Simulation summary

crystal & symmetry & system & functional & remark & ΔE_sub [eV] \\
\hline
fluorite-type platinum dialuminide & #225 & substitutional Hg impurity at the Al site (Hg_Al), sublattice concentration 1/16 & r²SCAN & doubtful & 1.9 \\